Simulation summary

According to r2SCAN, LaRh3In2 (space group P6/mmm) has a mean Bader charge (La) of 1.44 e, a mean Bader charge (Rh) of -0.77 e and a mean Bader charge (In) of 0.44 e.